DFT results

## Ir4PtAl5 (P4/mmm), (110) surface, 8.3 Å film
MS-B86bl results
electronic DOS in a window of about ±0.2 eV centered on the Fermi energy: 0.503 states/eV per atom

## Zr6Ga2Al, (10-10) film, about 13 Å thick (on the ordered crystal's own axes), with Zn for the outermost Ga
WC results
electronic DOS in a window of about ±0.2 eV centered on the Fermi energy: 1.457 states/eV per atom

## Pt$_2$Ir, (10$\bar{1}$0)-oriented slab, about 12 Å thick ({211} on the underlying cubic axes)
HSE06 results
electronic DOS in a window of about ±0.2 eV centered on the Fermi energy: 0.931 states/eV per atom

## GdSi, (010)-oriented slab, about 8 Å thick, with Ti for the outermost Gd
HISS results
electronic DOS in a window of about ±0.2 eV centered on the Fermi energy: 0.203 states/eV per atom
spin polarization near E$_F$: 61.11 %
largest atomic spin magnetic moment: 7.248 μB

## AuMgBa, (101)-oriented slab, about 12 Å thick (on the ordered crystal's own axes)
r²SCAN results
electronic DOS in a window of about ±0.2 eV centered on the Fermi energy: 0.742 states/eV per atom

## (0 1 0)-oriented MoSi$_3$C$_4$ surface (Cm), 4.6 Å film
r²SCAN results
electronic DOS in a window of about ±0.2 eV centered on the Fermi energy: 0.161 states/eV per atom

## NbW (Cmmm), (010) surface, 4.5 Å film
rMS-RPBEl results
electronic DOS in a window of about ±0.2 eV centered on the Fermi energy: 1.193 states/eV per atom

## (0001)-oriented C40 NbSi$_2$ surface, 6.6 Å film
r²SCAN results
electronic DOS in a window of about ±0.2 eV centered on the Fermi energy: 0.821 states/eV per atom

## BaPtBi3 (Pmn21), (010) surface, 19.6 Å film
vdW-DF-C09 results
electronic DOS in a window of about ±0.2 eV centered on the Fermi energy: 0.447 states/eV per atom

## Sr2AgAl (P21/m), (010) surface, 11.6 Å film
HSE12s results
electronic DOS in a window of about ±0.2 eV centered on the Fermi energy: 0.542 states/eV per atom

## Al$_2$Pd (Fm$\bar{3}$m)
rMGGAC results
electronic DOS in a window of about ±0.2 eV centered on the Fermi energy: 0.369 states/eV per atom
average electron speed at the Fermi level: 11.07 10⁵ m/s

## Fe2NiAs (I-4), (110) surface, 12.9 Å film
optB88-vdW results
electronic DOS in a window of about ±0.2 eV centered on the Fermi energy: 0.868 states/eV per atom
spin polarization near E$_F$: -44.05 %
largest atomic spin magnetic moment: 2.605 μB

## Al$_3$CuRu (I4mm)
LDA results
electronic DOS in a window of about ±0.2 eV centered on the Fermi energy: 0.272 states/eV per atom

## (1 0 1)-oriented PdPt$_2$Fe$_3$ surface (P4/mmm), 10.4 Å film
MS-PBEl results
electronic DOS in a window of about ±0.2 eV centered on the Fermi energy: 0.684 states/eV per atom
spin polarization near E$_F$: -50.38 %
largest atomic spin magnetic moment: 3.192 μB

## (1 0 0)-oriented Ti$_2$Zr$_2$Hf$_3$N$_7$ surface (C2/m), 9.8 Å film
HSE06 results
electronic DOS in a window of about ±0.2 eV centered on the Fermi energy: 0.306 states/eV per atom

## (1 0 0)-oriented SnPd$_5$ surface (Cmmm), 8.0 Å film
r²SCAN+SOC results
electronic DOS in a window of about ±0.2 eV centered on the Fermi energy: 0.732 states/eV per atom

## Ti3Sb (I4/mcm), (101) surface, 7.0 Å film
HSE06 results
electronic DOS in a window of about ±0.2 eV centered on the Fermi energy: 0.651 states/eV per atom

## (0 0 1)-oriented CsF$_2$ surface (I4/mmm), 10.7 Å film
r²SCAN results
electronic DOS in a window of about ±0.2 eV centered on the Fermi energy: 0.897 states/eV per atom

## (1 1 0)-oriented Ta$_2$Ti surface (I4/mmm), 9.3 Å film
HSE06 results
electronic DOS in a window of about ±0.2 eV centered on the Fermi energy: 1.019 states/eV per atom

## SrCd2 (Imma), (110) surface, 6.4 Å film
SOGGA results
electronic DOS in a window of about ±0.2 eV centered on the Fermi energy: 0.698 states/eV per atom

## (1 0 0)-oriented IrBa$_2$O$_3$ surface (Immm), 7.7 Å film
r²SCAN results
electronic DOS in a window of about ±0.2 eV centered on the Fermi energy: 0.803 states/eV per atom

## (0 1 0)-oriented AlAg$_4$Au surface (Cmmm), 18.8 Å film
PBEsol results
electronic DOS in a window of about ±0.2 eV centered on the Fermi energy: 0.318 states/eV per atom

## Ta$_5$Te$_2$ (I4/mmm), ultrathin sheet, 1 layer
rVV10 results
electronic DOS in a window of about ±0.2 eV centered on the Fermi energy: 0.692 states/eV per atom

## (1 0 0)-oriented Cu$_2$Ag$_7$ surface (C2/m), 4.3 Å film
HSE06 results
remark: doubtful
electronic DOS in a window of about ±0.2 eV centered on the Fermi energy: 0.298 states/eV per atom

## ZrScS (P4/nmm)
r²SCAN+SOC results
electronic DOS in a window of about ±0.2 eV centered on the Fermi energy: 0.646 states/eV per atom

## RuWO5 (Pmma), (100) surface, 5.8 Å film
rev-vdW-DF2 results
electronic DOS in a window of about ±0.2 eV centered on the Fermi energy: 0.635 states/eV per atom

## (0001)-oriented AgPd$_3$ surface (P6$_3$/mmc), 4.6 Å film
PBEsol results
electronic DOS in a window of about ±0.2 eV centered on the Fermi energy: 1.438 states/eV per atom

## (1 1 0)-oriented GaYb surface (Pm$\bar{3}$m), 10.0 Å film
MS-PBEl results
electronic DOS in a window of about ±0.2 eV centered on the Fermi energy: 0.606 states/eV per atom

## (1 0 0)-oriented AlCu$_5$Ni$_2$Pt$_2$ surface (C2), 4.2 Å film
r²SCAN+rVV10 results
electronic DOS in a window of about ±0.2 eV centered on the Fermi energy: 0.572 states/eV per atom

## (1 0 0)-oriented In$_2$Te surface (Cmcm), 6.5 Å film
r²SCAN results
electronic DOS in a window of about ±0.2 eV centered on the Fermi energy: 0.326 states/eV per atom

## (1 0 0)-oriented MoV$_5$ surface (C2/m), 11.0 Å film
HSE06 results
electronic DOS in a window of about ±0.2 eV centered on the Fermi energy: 0.876 states/eV per atom

## Sr2Ti2Bi2OF2 (I4/mmm)
PBEsol results
electronic DOS in a window of about ±0.2 eV centered on the Fermi energy: 0.388 states/eV per atom